First-principles data

Crystal & Space group & Case & Functional & Result \\
\hline
UGdLaO$_{6}$ & P$\bar{3}$m1 & - & DFT (r2SCAN) & formation energy -3.66 eV/atom \\
Al$_{2}$BeSiO$_{6}$ & Pmna & (100) face & DFT (r2SCAN) & surface energy 1.75 J/m2 \\